Computed values

We ran DFT (r2SCAN) on the (001) surface of LiInC2N4 in No. 60 and found that its ionization potential (IP) is 6.3 eV.